* A-type La₂O₃, C_La defect, total spin moment of 1 μB in the +2 charge state and 0 μB in the +1 charge state: DFT (r2SCAN) (remark: the same atoms are lower as another defect; the host also self-traps holes; from an extrapolated curve; such barriers missed their lab check, and real ones can be far lower) classical barrier for hole capture at charge state +1 (configuration-coordinate diagram) 0.24 eV, Marcus barrier for hole capture in charge state +1 0.27 eV
* monoclinic HfO₂ (P2₁/c), Y_Hf–Hᵢ complex, spin magnetic moments of 1 and 0 μB in charge states -1 and -2, respectively, metastable in charge state -1: DFT (r2SCAN) (remark: one charge is never the lowest (negative U); the pair isn't bound at some charges; such barriers missed their lab check, and real ones can be far lower) classical electron capture barrier at charge -1 from the configuration coordinate diagram 0.05 eV, non-radiative electron-capture barrier by Marcus theory, starting from charge state -1 0.08 eV
* zinc-blende SeZn, Cu_Zn defect, total spin moment of 1 μB in the 0 charge state and 0 μB in the -1 charge state: DFT (r2SCAN) (remark: such barriers missed their lab check, and real ones can be far lower) classical electron capture barrier at charge 0 from the configuration coordinate diagram 2.01 eV, Marcus barrier for hole capture in charge state -1 0.23 eV
* wurtzite GaN (P6₃mc), S_N–V_Ga complex, total spin moment of 2 μB in the 0 charge state and 1 μB in the -1 charge state: DFT (r2SCAN) (remark: from an extrapolated curve; such barriers missed their lab check, and real ones can be far lower) classical electron capture barrier at charge 0 from the configuration coordinate diagram 0.79 eV
* 3C-SiC (F-43m), Mo on Si's site, net spin 1 μB at charge +1 and 2 μB at charge 0: HISS (remark: such barriers missed their lab check, and real ones can be far lower) classical electron capture barrier at charge +1 from the configuration coordinate diagram 0.72 eV, non-radiative electron-capture barrier by Marcus theory, starting from charge state +1 0.68 eV, Marcus barrier for hole capture in charge state 0 0.72 eV
* anatase (O₂Ti), Cr_Ti defect, total spin moment of 2 μB in the 0 charge state and 3 μB in the -1 charge state: DFT (r2SCAN) (remark: the carrier changes its orbital on the way; from an extrapolated curve; such barriers missed their lab check, and real ones can be far lower) classical electron capture barrier at charge 0 from the configuration coordinate diagram 0.00 eV
* wurtzite OZn (P6₃mc), Cu_Zn–Hᵢ complex, total spin moment of 1 μB in the +1 charge state and 0 μB in the 0 charge state: HISS (remark: such barriers missed their lab check, and real ones can be far lower) classical electron capture barrier at charge +1 from the configuration coordinate diagram 0.03 eV, non-radiative electron-capture barrier by Marcus theory, starting from charge state +1 0.02 eV, Marcus barrier for hole capture in charge state 0 0.35 eV
* Si-I, Ge_Si–Cᵢ complex, total spin moment of 1 μB in the +1 charge state and 0 μB in the 0 charge state: DFT (r2SCAN) (remark: such barriers missed their lab check, and real ones can be far lower) classical electron capture barrier at charge +1 from the configuration coordinate diagram 1.01 eV, non-radiative electron-capture barrier by Marcus theory, starting from charge state +1 0.96 eV, Marcus barrier for hole capture in charge state 0 0.01 eV
* Ge-I, In_Ge–In_Ge complex, total spin moment of 1 μB in the -1 charge state and 0 μB in the -2 charge state: DD-r2SCAN (remark: the pair isn't bound at some charges; from an extrapolated curve; such barriers missed their lab check, and real ones can be far lower) classical barrier for hole capture at charge state -2 (configuration-coordinate diagram) 0.51 eV
* wurtzite AlN (P63mc), Li on Al's site, net spin 3 μB at charge +1 and 2 μB at charge 0, in a metastable form at charge 0: HISS (remark: the spin is unsure; such barriers missed their lab check, and real ones can be far lower) classical barrier for hole capture at charge state 0 (configuration-coordinate diagram) 0.00 eV, Marcus barrier for hole capture in charge state 0 0.00 eV
* B1 MgO, Oᵢ defect, total spin moment of 1 μB in the +1 charge state and 0 μB in the 0 charge state: DD-r2SCAN (remark: from an extrapolated curve; such barriers missed their lab check, and real ones can be far lower) classical barrier for hole capture at charge state 0 (configuration-coordinate diagram) 0.00 eV
* HfO₄Zr (Pc), Y_Zr–Hᵢ complex, spin magnetic moments of 1 and 0 μB in charge states +1 and 0, respectively, metastable in charge state 0: DFT (r2SCAN) (remark: the same atoms are lower as another defect; one charge would lose its carrier to a band; from an extrapolated curve; such barriers missed their lab check, and real ones can be far lower) classical electron capture barrier at charge +1 from the configuration coordinate diagram 1.98 eV
* antiferrodistortive O₃SrTi, Au_Ti defect, total spin moment of 0 μB in the -1 charge state and 1 μB in the -2 charge state: DD-r2SCAN (remark: one charge is never the lowest (negative U); depends on the cell's size; may include a distortion of the host itself; such barriers missed their lab check, and real ones can be far lower) classical electron capture barrier at charge -1 from the configuration coordinate diagram 0.01 eV, non-radiative electron-capture barrier by Marcus theory, starting from charge state -1 0.01 eV, Marcus barrier for hole capture in charge state -2 0.39 eV
* sphalerite (SZn), Ni_Zn defect, total spin moment of 2 μB in the 0 charge state and 1 μB in the -1 charge state: hybrid DFT (HSE06) (remark: such barriers missed their lab check, and real ones can be far lower) classical electron capture barrier at charge 0 from the configuration coordinate diagram 0.70 eV, non-radiative electron-capture barrier by Marcus theory, starting from charge state 0 0.63 eV
* low quartz (O₂Si), Ag_Si defect, spin magnetic moments of 1 and 0 μB in charge states -2 and -3, respectively, metastable in charge state -2: DFT (r2SCAN) (remark: an unsure charge correction; one vibration describes it poorly; such barriers missed their lab check, and real ones can be far lower) classical electron capture barrier at charge -2 from the configuration coordinate diagram 0.02 eV, non-radiative electron-capture barrier by Marcus theory, starting from charge state -2 0.00 eV
* h-BN, B_N defect, total spin moment of 1 μB in the +1 charge state and 0 μB in the 0 charge state: HISS (remark: one vibration describes it poorly; such barriers missed their lab check, and real ones can be far lower) classical barrier for hole capture at charge state 0 (configuration-coordinate diagram) 0.00 eV
* cubic Y2O3 (Ia-3), Si on Y's site, on the Y site with 6 O neighbours at a mean 2.28 Å, net spin 0 μB at charge -1 and 1 μB at charge -2, in a metastable form at charge -2: DD-r2SCAN (remark: it has rearranged away from the named sites; such barriers missed their lab check, and real ones can be far lower) classical electron capture barrier at charge -1 from the configuration coordinate diagram 0.12 eV
* monoclinic ZrO2 (P21/c), interstitial O, net spin 1 μB at charge -1 and 0 μB at charge -2: hybrid DFT (HSE06) (remark: one charge is never the lowest (negative U); the host also self-traps holes; from an extrapolated curve; such barriers missed their lab check, and real ones can be far lower) classical barrier for hole capture at charge state -2 (configuration-coordinate diagram) 0.07 eV
* zinc-blende GeSi (F-43m), Ag_Si defect, alloy with ordered site occupancy, spin-only moment 2 μ_B at charge state -1, 1 μ_B at charge state -2: HISS (remark: the spin is unsure; from an extrapolated curve; such barriers missed their lab check, and real ones can be far lower) classical electron capture barrier at charge -1 from the configuration coordinate diagram 0.05 eV, classical barrier for hole capture at charge state -2 (configuration-coordinate diagram) 1.93 eV
* alpha-Al₂O₃, La_Al–V_O complex, total spin moment of 1 μB in the -1 charge state and 0 μB in the -2 charge state: DD-r2SCAN (remark: the spin is unsure; a lower electronic state was found; such barriers missed their lab check, and real ones can be far lower) classical electron capture barrier at charge -1 from the configuration coordinate diagram 0.01 eV, non-radiative electron-capture barrier by Marcus theory, starting from charge state -1 0.01 eV
* GaInO₄Zn (P2/m), N_O–Sn_Ga complex, cation-ordered model, O sublattice site surrounded by 2 Ga + 2 Zn at 2.03 Å on average, spin moment 1 μB at charge +1 and 0 μB at charge 0, higher-energy local minimum at charge 0: hybrid DFT (HSE06) (remark: such barriers missed their lab check, and real ones can be far lower) classical electron capture barrier at charge +1 from the configuration coordinate diagram 0.06 eV, non-radiative electron-capture barrier by Marcus theory, starting from charge state +1 0.09 eV, classical barrier for hole capture at charge state 0 (configuration-coordinate diagram) 0.07 eV, Marcus barrier for hole capture in charge state 0 0.02 eV
* bixbyite In₂O₃, Zn_In–V_In complex, In sites with 6 O ligands, mean bond length 2.18 Å, and 6 O ligands, mean bond length 2.19 Å, net spin moment 3 μB when the charge is +1 and 2 μB when it is 0: HISS (remark: the same atoms are lower as another defect; the spin is unsure; the host also self-traps holes; from an extrapolated curve; such barriers missed their lab check, and real ones can be far lower) classical barrier for hole capture at charge state 0 (configuration-coordinate diagram) 0.00 eV
* β-Ga₂O₃ (C2/m), P_O defect, at the O site with 4 Ga neighbors (average distance 2.01 Å), spin moment 1 μB in the +4 charge state and 0 μB in the +3 charge state: HISS (remark: it has rearranged away from the named sites; one charge is never the lowest (negative U); the same atoms are lower as another defect; an unsure charge correction; one vibration describes it poorly; the host also self-traps holes; such barriers missed their lab check, and real ones can be far lower) classical barrier for hole capture at charge state +3 (configuration-coordinate diagram) 0.19 eV, Marcus barrier for hole capture in charge state +3 0.02 eV
* cubic Sc2O3 (Ia-3), vacancy of O, net spin 0 μB at charge 0 and 1 μB at charge -1: DFT (r2SCAN) (remark: one charge would lose its carrier to a band; such barriers missed their lab check, and real ones can be far lower) classical electron capture barrier at charge 0 from the configuration coordinate diagram 0.21 eV
* cubic AsGa, Ag_Ga defect, total spin moment of 1 μB in the -1 charge state and 0 μB in the -2 charge state: DD-r2SCAN (remark: such barriers missed their lab check, and real ones can be far lower) classical electron capture barrier at charge -1 from the configuration coordinate diagram 0.82 eV, non-radiative electron-capture barrier by Marcus theory, starting from charge state -1 1.02 eV, Marcus barrier for hole capture in charge state -2 0.68 eV